{"compound": "one Nb atom on substrate-free monolayer 1H-MoTe2 with an isolated O_Te point defect in the top Te sublayer", "system": "TS for passing through the sheet", "method": "r2SCAN+rVV10", "remark": "the spin state depends on the k-mesh; the top is a crossing of two electronic states", "local magnetic moment on the Nb atom from Hirshfeld partitioning [Bohr magnetons]": 2.26, "net spin moment [Bohr magnetons]": 5}